According to PET-OMat-S+D3(BJ) (machine-learned potential), MgZn$_3$S$_2$Se$_2$ (space group Fmm2) has an enthalpy of formation of -0.90 eV per atom.